When the reaction 1/2 Cl2(g) → Cl(surface) on originally adsorbate-free Ge(100) with buckled dimer rows in p(2×2) order, with 7.8 Cl nm⁻² added by adsorption (surface unit cell of 1.28 nm²) is calculated with r2SCAN+rVV10 (remark: this method missed its lab check on metals; a rebuilt layer, which a real surface needn't reach), the mean reaction energy (from zero up to this coverage) is -1.98 eV and the mean reaction energy (from 6.2 per nm² up to this coverage) is -0.94 eV.
We ran HSE06 on r2SCAN+rVV10 geometries on 2D SnGeSe2 (SnS prototype), top Ge+Se, bottom Sn+Se (geometry optimization started from a polar phase) (remark: not checked against measurements) and found that its valence band maximum relative to the vacuum above (at 0.78 of the way from Γ to X) is -5.180 eV and its conduction band minimum relative to the vacuum above (at Y) is -3.594 eV.
We ran r2SCAN+rVV10 on Sr-substituted Pbca Hf0.5Zr0.5O2 (antipolar orthorhombic), Sr/(all cations) = 3.12%, compensating O vacancy site fraction = 1.56% (epitaxial constraint: polar phase (111), biaxial strain +2%, orientation of lowest energy for this phase, 1 SQS, Zr16Hf15SrO63) (remark: not checked against measurements) and found that its energy relative to the polar Pca21 film is -5.8 meV per formula unit.
When a Ga vacancy near the interface of pseudomorphic Al0.5Ga0.5N on GaN(0001) (3.5 Å into the Al0.5Ga0.5N from interface 2, the N face, (000-1), of GaN against Al0.5Ga0.5N, at a site bonded to 4 N) is calculated with hybrid DFT (HSE06) (remark: one site in one model; the defect moves or rebonds away from this site; this method missed its lab check), the transition level above valence band of GaN (+3/0) is 0.53 eV, the transition level below conduction band of GaN (+3/0) is 2.68 eV, the transition level above valence band of Al0.5Ga0.5N (+3/0) is 0.94 eV and the transition level below conduction band of Al0.5Ga0.5N (+3/0) is 3.20 eV.
When one Ar atom in amorphous ZrSiO4 (at one cell's bottleneck, in a ring of 1 Zr, 6 Si and 7 O atoms, centred 1.68 Å from the nearest atom of the undisturbed glass, closest contact Ar to O 2.60 Å, at the transition state) is calculated with r2SCAN+rVV10 (remark: a learned potential made the glass), the Bader charge of Ar is -0.01 e, the largest displacement of an atom of the glass is 0.95 Å and the strain energy of the glass is 0.88 eV.
When antipolar orthorhombic (Pbca) ZrO2 doped with 12.5 cat.% Ce (epitaxial constraint: polar phase (111), biaxial strain 0%, orientation of lowest energy for this phase, 1 SQS, Zr28Ce4O64) is calculated with r2SCAN+rVV10 (remark: not checked against measurements), the energy relative to the polar Pca21 film is -3.6 meV per formula unit.
We ran DFT (r2SCAN) on an α-In2Se3-type monolayer of AlInSSe2 with Se-Al-S-In-Se stacking from the bottom (top-tetrahedral reversed form strained to the lattice of the bottom-tetrahedral polar form) (remark: not checked against measurements) and found that its energy relative to the polar form is 374.30 meV per 5-atom cell and its electrostatic potential step (vacuum above minus below) is 1.728 V.
We ran PBEsol on HSE06 geometries on Ni on Al's site in wurtzite AlN in P63mc (charge -1, spin 1, about Cs symmetry, nucleus: N with 3 Al at 1.85 Å and 1 Ni at 2.03 Å, 2.03 Å from the atom with the most spin) and found that its isotropic ¹⁴N hyperfine coupling a is 7.91 MHz, its axial ¹⁴N hyperfine coupling b (A∥ = a + 2b) is 2.92 MHz, its quadrupole coupling eQVzz/h of ¹⁴N is 1.16 MHz and its net spin on the atom (in its Voronoi cell) is 0.123 electrons.
When a C atom (bonded to 2 H, C and Al, and to Hf of the surface) of intact adsorbed AlEt3 on HfO2(001) (monoclinic, clean surface) (adsorption density 0.95 nm⁻²) is calculated with HSE06 ΔSCF on r2SCAN+rVV10 geometries (remark: not checked against measurements; the surface is metastable, as it has a lower form; at best metastable, as a reacted form is lower), the core-level C 1s binding-energy shift (relative to C bonded to 2 H, C and Al in gaseous AlEt3) is 0.01 eV.
When the reaction Cd(acac)2* → Cd vacancy + Cd(acac)2(g) at a top Cd atom (originally bonded to 7 F) on CdF2 (111) (surface unit cell of 1.50 nm²) is calculated with rev-vdW-DF2//r2SCAN+rVV10 (remark: not checked against measurements), the desorption energy of the etch product is 2.85 eV.
When a free-standing 0.98 nm thick (0001) film of Ta2N in P-3m1 (6 atomic layers, both faces Ta-terminated and cut 1.26 Å above the next N layer) is calculated with RPBE on rescaled r2SCAN geometries (remark: not checked against measurements), the excess energy over the bulk crystal (0 K) is 0.487 eV/atom and the excess energy per nominal surface area (0 K) is 2.80 J/m².
We ran r2SCAN with HSE06 band edges on Ta_i in cubic BN (dopant-favourable growth limit, μ_Ta − μ_Ta(elemental) = -0.92 eV) (remark: a lower state may be missing; not converged with the cell's size; the guest may have taken a host atom's site; not checked against measurements) and found that its formation energy with Fermi level at valence band top (charge +1) is 16.69 eV, its formation energy with Fermi level at valence band top (charge 0) is 20.41 eV and its formation energy with Fermi level in mid gap is 19.59 eV.
We ran DFT (r2SCAN) on O_i at the 90° Si-core Shockley partial in SiC in F-43m, no. 216 (Burgers vector 1/6⟨112⟩, line along ⟨110⟩, glide plane (111), core structure: glide set, with the double-period reconstruction, one defect per 12.3 Å of line) (remark: this method missed its lab check in Si) and found that its binding energy to the dislocation (positive if they attract, Fermi level 0.52 eV above the valence band) is 3.83 eV and its binding energy to the dislocation (positive if they attract, Fermi level 1.72 eV above the valence band) is 3.60 eV.
When an O atom (bonded to 2 In and 1 Ga; 3.84 Å from the defect) at an O vacancy holding two H (charge +2; as one H on metal and a hydroxyl; the missing O was bonded to 2 In and 2 Ga; nearest metals Ga at 2.0 Å, In at 2.3 Å, Ga at 2.3 Å, In at 3.0 Å and In at 3.3 Å) in amorphous In-Ga oxide (In:Ga = 1:1) is calculated with LAK on r2SCAN geometries (remark: such values missed their lab check; a learned potential made the glass), the quadrupole coupling C_Q of ¹⁷O is 4.58 MHz.
When the band of the scissor of CH2 bonded to C and N (mixed with the scissor of CH2 bonded to two C; 3 modes per cell) at the reacting site after the step O-H* + SiMe3(NC4H8) → O-SiMe2(NC4H8)* + CH4 on α-cristobalite SiO2(101) with 4.9 single silanols per nm² (1.6 nm² cell) is calculated with r2SCAN+rVV10 (remark: the product may have lower forms), the share of the named motion in the band is 64 %.
When CoCl2* → CoCl* + Cl* on the Si-terminated CoSi2(111) surface with 5.4 CH3/nm² preadsorbed (1.12 nm² surface supercell) is calculated with optB88-vdW//rev-vdW-DF2 (remark: the same calculation in rev-vdW-DF2 missed its lab check on clean surfaces' barriers; the surface itself rearranges; the layer rearranges into a lower form than its reference; the saddle has no imaginary mode on a rigid slab), the activation barrier from the adsorbed reactant is 0.48 eV and the reverse activation barrier from the separately adsorbed products is 0.95 eV.
When a single H trapped at an O vacancy in amorphous In–La–O with an In:La cation ratio of 5:1 is calculated with HSE06 (relaxed in HSE06) (remark: a learned potential made the glass; not checked against measurements; leaves out levels buried in the valence band; some of its traps are shallow in r2SCAN, and may ionise in a larger cell), the standard deviation over sites of the filled Kohn-Sham defect level (charge -1) is 0.44 eV.
When O_As in zinc-blende GaAs (net magnetization 0 μB (q = +1), 1 μB (q = 0)) is calculated with HISS (remark: one charge is never the lowest (negative U)), the mass-weighted displacement ΔQ between the charge states (+1/0) is 4.43 amu^½ Å and the largest displacement of an atom between the charge states (+1/0) is 0.49 Å.
When an O atom (neighbours Ga at 1.83 Å (which has 4 O), Ga at 1.86 Å (3 O), Zn at 2.09 Å (5 O); 3.73 Å from the defect) at an O vacancy holding one H (charge 0; as H on metal; the missing O was bonded to 2 Ga and 1 Zn; nearest metals Ga at 1.8 Å, Ga at 2.0 Å, Zn at 2.4 Å, Ga at 3.6 Å and Ga at 3.6 Å) in amorphous Ga-Zn oxide (Ga:Zn = 2:1) is calculated with LAK on r2SCAN geometries (remark: a learned potential made the glass; it may ionize in a larger cell; this form is never the stable one in HSE06), the net s spin on the atom (in its PAW sphere) is 0.009 electrons and the net p spin on the atom (in its PAW sphere) is 0.060 electrons.
When the reaction Mo((CH3)3CN)2(N(CH3)2)2* → Mo((CH3)3CN)2(N(CH3)2)* + N(CH3)2* on Mo(321) precovered with 3.0 N(CH3)2 per nm² (1.67 nm² surface supercell) is calculated with rev-vdW-DF2, the Mo-N distance in the transition state (breaking bond) is 2.56 Å, the magnitude of the transition state's imaginary frequency (rigid slab) is 116 cm-1, the net Bader charge on the adsorbate in the transition state is -1.28 e and the zero-point correction to the forward barrier is 0.00 eV.
When COOH adsorbed on Rh(211) precovered with 1.7 (MeCp) per nm² (1.78 nm² cell) is calculated with r2SCAN+rVV10//rev-vdW-DF2 (remark: the same calculation in rev-vdW-DF2 missed its lab check on clean surfaces; the layer has a lower arrangement that the search missed; the slab's lower magnetic state isn't used; the clean surface's cell may differ in width), the change in adsorption energy from the clean surface (positive if weaker) is -0.12 eV.
We ran DFT (r2SCAN) on a Zn atom (bonded to 4 O; 3.80 Å from the defect) at an O vacancy holding one H (charge -1; as H on metal; the missing O was bonded to 3 In; nearest metals In at 1.7 Å, In at 1.8 Å, In at 2.2 Å, Zn at 3.1 Å and In at 3.2 Å) in am-InGaZnO4 (remark: not checked against measurements; a learned potential made the glass; it may ionize in a larger cell; metals trap two of the electrons, and in HSE06 such forms are almost never as stable as charge +1; without the cell's charged background, about 0.2 eV higher per unit of positive charge; with the core hole its sign may differ) and found that its initial-state Zn 1s binding-energy shift (relative to its element's mean in the defect-free film) is 0.26 eV and its initial-state Zn 1s binding-energy shift (relative to the same atom without the defect) is -0.23 eV.
We ran DFT (r2SCAN) on the Cu-O pair (Cu on Ru's site and interstitial O) in RuAl in Pm-3m (CsCl type structure, 108-site supercell, 3.72 Å apart, sharing 1 host neighbour, O beside 2 Al and 4 Ru) and found that its change in the relaxation volume on pairing is -0.1 Å³, its largest displacement of a host atom is 0.33 Å, its Bader charge of Cu is -0.81 e, its shortest Cu-Al distance is 2.49 Å, its displacement of Cu off the lattice site is 0.05 Å and its Bader charge of O is -1.42 e.
When an H atom (neighbours Zn at 1.74 Å (which has 4 O), In at 1.95 Å (3 O); nearest O at 2.47 and 2.54 Å) at an O vacancy with one H 3.3 Å away (charge -1; as H on metal; the missing O was bonded to 3 In and 1 Zn; the metals nearest to the vacant site are In at 1.8 Å, In at 1.9 Å, In at 2.0 Å, In at 3.4 Å and In at 3.5 Å) in non-crystalline In-Zn oxide of metal composition In:Zn = 2:1 is calculated with LAK on r2SCAN geometries (remark: such values missed their lab check, which had only other elements; a learned potential made the glass; metals trap two of the electrons, and in HSE06 such forms are almost never as stable as charge +1), the quadrupole coupling C_Q of ²H is 0.038 MHz and the field-gradient asymmetry η is 0.89.
When O3 adsorbed on zinc-blende ZnS(110), with one H2S for each top Zn, a third of them split into SH and H (coverage 0.82 per nm², reacted: split into O2H (with H from the surface, on S) and SOH (with SH from the surface, on Zn), 1 O-O bond opened) is calculated with HSE06-D3//r2SCAN+rVV10 (remark: not checked against measurements; other products may be lower), the reactive adsorption energy from the gas (negative if exothermic) is -3.65 eV.
We ran a mean-field microkinetic model on r2SCAN+rVV10//rev-vdW-DF2 (worse than guessing on published processes) on three-reactant thermal ALD of copper on the Cu(111) facet, with a [CuI]3 dose, then an O2 dose, then a NH3 dose (doses: 10 Pa for 2 s then 100 Pa for 10 s then 100 Pa for 10 s, with 5 s purges) (remark: this model missed its lab check; growth may be false or begin too cold, as the functionals may put it too far downhill; saturation is unsure, as dense layers rebuild the surface; self-limited growth, with solid Cu3N (which is unstable to its elements at 300 °C, and so stands for an impure film) favoured) and found that its net Cu growth per cycle (200 °C) is 0.34 atoms/nm² and its net Cu growth per cycle (300 °C) is 5.3 atoms/nm².
We ran TASK on r2SCAN geometries on InAlP2 (P-4m2) with Si on 3.12% of the P sites (6.8×10²⁰ cm⁻³) (ordered alloy, periodic array of neutral dopants, at the undoped r2SCAN lattice, no spin-orbit coupling) (remark: not checked against measurements; its carriers are neither clearly free nor bound) and found that its calculated gap between the doped cell's filled and empty bands (at the sampled k-points) is 0.106 eV.
When an ordered monolayer of the phosphonic acid C10H6F17O3P (R-PO(OH)2 → RPO3H* + ½ H2, R = 1H,1H,2H,2H-perfluorodecyl) on bare Ti(0001) substrate (packing density 3.37 molecules/nm², 1 per supercell) is calculated with BEEF-vdW on rev-vdW-DF2 geometries (remark: not checked against measurements; r2SCAN+rVV10's magnetism here may be an artefact), the work function of the uncoated surface is 4.53 eV.
When H3PO4-mediated Si–N bond hydrolysis in SiF3–NHCH3 (SiCN cluster model) in water (3 additional explicit water molecules, 1 M etchant, associative mechanism) is calculated with PBE0-D3(BJ)/SMD//B3LYP-D4 (remark: this method missed its lab check; ωB97M-V's Si-N barriers are far below those from measured etch rates), the Gibbs energy barrier at 25 °C (largest rise from the reactants or any minimum reached first) is 54.4 kJ/mol and the log10 of the Eyring rate per bond in s⁻¹ (25 °C, 1 mol/L of etchant) is 3.3.
We ran HSE06-D3(BJ)//r2SCAN+rVV10 on the etch step (*Ge)(*Si)SiCl2 + HCl(g) → (*Ge)SiCl3 + *SiH (HCl breaking the Si-Si back bond; once the site has reacted with 1 HCl) on Si0.5Ge0.5(100)-(2×1), with one Cl on each dimer atom (1.22 nm² cell) (remark: r2SCAN+rVV10 missed its lab check on barriers; includes the strain of a crowded layer; one random arrangement of the alloy; other bonds change too) and found that its activation barrier (from the adsorbed state) is 1.83 eV, its transition-state energy (relative to the separated reactants) is 1.65 eV, its reverse barrier is 2.29 eV and its overall barrier (largest rise from any state to a later one) is 1.83 eV.
We ran transition-state theory on PBEsol with r2SCAN+rVV10's prefactor on the Pd monomer on monolayer MoTe2 (remark: the same calculation in r2SCAN+rVV10 missed its lab check on barriers) and found that its rate per path of hopping in the easiest direction (25 °C) is 6700 s⁻¹, its rate per path of hopping in the easiest direction (100 °C) is 400000 s⁻¹, its rate per path of hopping in the easiest direction (250 °C) is 4.3e+07 s⁻¹ and its rate per path of hopping in the easiest direction (400 °C) is 5.8e+08 s⁻¹.
We ran rev-vdW-DF2 on the reaction NiCp2(g) + SiH2I2(g) → NiSi(s) + 2 CpH(g) + I2(g) (remark: this method missed its lab check, putting depositions too far uphill) and found that its electronic reaction energy is -0.77 eV, its reaction free energy with each gas at 1 bar (200 °C) is -1.24 eV, its reaction free energy with each gas at 1 bar (300 °C) is -1.36 eV and its reaction free energy with each gas at 1 bar (400 °C) is -1.47 eV.